Compound, Symmetry, Case, Theory, Remark, N(E) within ~0.4 eV of EF [states/eV per atom]
ordered Ta0.5Nb0.5S2, P-3m1, -, DFT (r2SCAN), -, 0.456
Nb2ZrCN2, C2/m, -, DFT (r2SCAN), -, 0.347
WNbSe4, P-6m2, "Bi-for-Se substitution (Bi_Se) (next to 3 Nb), dopant: Bi, 6.25%", GFN1-xTB (tight binding), -, 0.602
Ta2SrBaO6, P4/mmm, "N-for-O substitution (N_O) (site 1 of 3), dopant: N, 16.7%", PW91+SOC, doubtful, 0.192
RuWAl, P3m1, "neutral vacancy on the Al sublattice (V_Al), 27-atom simulation cell", DFT-PBEsol, -, 0.597
Pt3S2Se4, P-3m1, -, DFT-PBE, -, 0.211
ordered Hf0.5Ti0.5N, P4/mmm, "Zr-for-Ti substitution (Zr_Ti), dopant: Zr, 25%", DFT (r2SCAN), -, 0.390
AgIrSi2, Pmn2_1, -, DFT (r2SCAN), -, 0.330